Within r²SCAN+rVV10, the reaction aniline → NHPh* + H* (by N-H scission) on hydroxylated m-ZrO2(-111) surface (4.5 bridging OH/nm²) (lateral cell area: 1.33 nm²) is found to have a Bader net atomic charge of the reacting Zr at the saddle point of 2.68 e, a Bader net atomic charge of the reacting O at the saddle point of -1.26 e, a Bader net atomic charge of the reacting N at the saddle point of -1.28 e and a Bader net atomic charge of the reacting H at the saddle point of 0.59 e.